| formula | system | theory | remark | isotropic part of the 67Zn hyperfine tensor at the atom with the largest spin, charge state +3 [MHz] |
|---|---|---|---|---|
| O vacancy with 2 added H atoms near the amorphous HfO₂/amorphous InGa₃Zn₂O₈ interface | 0.1 angstroms inside the HfO₂ (amorphous) from interface 2 | HSE06 | one site in one model; the passivant doesn't stay bonded at the defect; this method missed its lab check | 479.6 |